Simulation summary

Compound, System, Theory, Remark, Result
H-terminated Si(100)-(2×1) (one H per dimer atom), "C atom (in C3CoNO4; bonded to O and Co; one of 3 alike) of reacted Co(CO)3(NO) (inserted into a surface Si-Si bond), 0.85 nm⁻² coverage", r2SCAN+rVV10, other products may be lower, bond length C-O 1.14 Å; bond length C-Co 1.77 Å; height above the adsorbate-free surface's top heavy atom 3.1 Å
reaction AlCpI2* → AlCpI* + I* on Al/Co-terminated CoAl(110), -, rev-vdW-DF2, "this method puts whole depositions too far uphill; a bond is so stretched that an adsorbate may be little more than its pieces; close to its periodic image, so may depend on the cell's size", reaction energy (each species adsorbed separately) -0.01 eV